[HSE06] D022 Al3V (remark: doubtful: the average over energy may be far from the value at the Fermi level itself, and can even change the other way): density of states within about 0.4 eV of the Fermi level = 0.185 states/eV per atom
[r2SCAN] monoclinic C3N3Ti5V (Pm), neutral Ti vacancy (Vac_Ti) (next to 1 C and 5 N), 24-atom cell: density of states within about 0.4 eV of the Fermi level = 0.276 states/eV per atom
[SOGGA11] tetragonal Pd9Sb2Zr (P4/mmm), neutral Pd vacancy (V_Pd) (site 3 of 4), 24-atom cell: density of states within about 0.4 eV of the Fermi level = 0.507 states/eV per atom
[PBEsol] tetragonal In5Ti2 (P4/mbm), Ag-for-Ti substitution (Ag_Ti), 1 in 8: density of states within about 0.4 eV of the Fermi level = 0.662 states/eV per atom
[AM05] orthorhombic La4Pd3Pt (Pmm2), In-for-Pd substitution (In_Pd) (site 2 of 3), 16.7% In: density of states within about 0.4 eV of the Fermi level = 0.793 states/eV per atom
[HSE06] tetragonal Mo2NbW3 (P4/mmm): density of states within about 0.4 eV of the Fermi level = 0.380 states/eV per atom
[LDA] monoclinic Sc3SiTe2 (C2/m), I-for-Te substitution (I_Te) (site 2 of 3), 1 in 12: density of states within about 0.4 eV of the Fermi level = 0.449 states/eV per atom
[LDA] Sc4GeC2Bi (P-6m2), P substituting for C, 1 in 8 (remark: doubtful: the cells may differ in a second way, such as a distortion that only some of them made, so their differences needn't come from the stated change): density of states within about 0.4 eV of the Fermi level = 0.321 states/eV per atom
[HSE06] tetragonal InRh3 (I4/mmm): density of states within about 0.4 eV of the Fermi level = 0.560 states/eV per atom
[r2SCAN+rVV10] tetragonal FeNiPd (I4mm): density of states within about 0.4 eV of the Fermi level = 0.713 states/eV per atom, spin polarisation near the Fermi level = -58.81 %, largest spin moment on one atom = 3.172 μB
[HSE06] rhombohedral B7N5P2 (R3m), Si-for-B substitution (Si_B) (site 5 of 7), 14.3% Si: density of states within about 0.4 eV of the Fermi level = 0.065 states/eV per atom
[r2SCAN] TaNbCN (P3m1): density of states within about 0.4 eV of the Fermi level = 0.486 states/eV per atom
[PBEsol] GeSi6C (Pmm2), Sn substituting for Si (site 1 of 6), 1 in 48: density of states within about 0.4 eV of the Fermi level = 0.106 states/eV per atom
[HSE06] orthorhombic As6SSeSn8 (Immm): density of states within about 0.4 eV of the Fermi level = 0.375 states/eV per atom
[LDA] RhCu2Zn5 (C2/m), neutral Zn-on-Rh antisite, 32-atom cell: density of states within about 0.4 eV of the Fermi level = 0.281 states/eV per atom
[TM] YPdTl (P31m), neutral Pd vacancy (next to 3 Tl and 6 Y), 27-atom cell: density of states within about 0.4 eV of the Fermi level = 0.645 states/eV per atom
[HSE06] monoclinic AlCu4Ti2W (P2_1/m): density of states within about 0.4 eV of the Fermi level = 0.415 states/eV per atom
[HSE06] rhombohedral Mg3Zr2 (R-3m), Cd-for-Mg substitution (Cd_Mg) (next to 9 Mg and 3 Zr), 16.7% Cd: density of states within about 0.4 eV of the Fermi level = 0.493 states/eV per atom
[AM05] La2Sc4As2S (Cm): density of states within about 0.4 eV of the Fermi level = 1.032 states/eV per atom
[HSE06] tetragonal CaGe2PtZn (I-4m2), Sc-for-Ca substitution (Sc_Ca), 1 in 5: density of states within about 0.4 eV of the Fermi level = 0.228 states/eV per atom
[r2SCAN] tetragonal Au2BaCa2 (I4/mmm), Cu-for-Au substitution (Cu_Au), 1 in 10: density of states within about 0.4 eV of the Fermi level = 0.716 states/eV per atom
[r2SCAN-L] monoclinic AlGa2Ni (P2_1/m), neutral Al-on-Ni antisite (Al_Ni), 24-atom cell: density of states within about 0.4 eV of the Fermi level = 0.316 states/eV per atom
[PBEsol] A15 AlV3, Ge-for-Al substitution (Ge_Al), 25% Ge: density of states within about 0.4 eV of the Fermi level = 1.421 states/eV per atom, spin polarisation near the Fermi level = -4.76 %, net spin moment of the cell = 2.541 μB, largest spin moment on one atom = 0.159 μB
[HSE06] tetragonal AgBiLa2 (P4/mmm), neutral La vacancy (V_La), 32-atom cell: density of states within about 0.4 eV of the Fermi level = 0.685 states/eV per atom
[OFR2] cubic AlCu4Hf (F-43m): density of states within about 0.4 eV of the Fermi level = 0.442 states/eV per atom
[PBEsol] monoclinic LaPdPt2Si2 (C2/m): density of states within about 0.4 eV of the Fermi level = 0.488 states/eV per atom
[SOGGA] Cu2SiSe3 (Imm2), Cl substituting for Se (next to 3 Cu and 1 Si), 1 in 15: density of states within about 0.4 eV of the Fermi level = 0.121 states/eV per atom
[WC] tetragonal Bi3La7N2 (I4/mmm), neutral La vacancy (V_La) (site 3 of 3), 24-atom cell: density of states within about 0.4 eV of the Fermi level = 0.705 states/eV per atom
[PBEsol] NiAs-type PtSn, Fe-for-Pt substitution (Fe_Pt), 1 in 16: density of states within about 0.4 eV of the Fermi level = 0.398 states/eV per atom, spin polarisation near the Fermi level = -12.74 %, largest spin moment on one atom = 1.813 μB
[r2SCAN] rhombohedral MoNi2Si3 (R3m): density of states within about 0.4 eV of the Fermi level = 0.446 states/eV per atom
[HSE06+D3(BJ)] trigonal S2SnTe2Zr (P3m1), In-for-Sn substitution (In_Sn) (next to 6 S), 1 in 8: density of states within about 0.4 eV of the Fermi level = 0.186 states/eV per atom
[PBEsol] tetragonal Al4Ba (I4/mmm), Cd-for-Al substitution (Cd_Al) (5-fold site), under -1.5% of biaxial strain in the (001) plane, 1 in 20: density of states within about 0.4 eV of the Fermi level = 0.284 states/eV per atom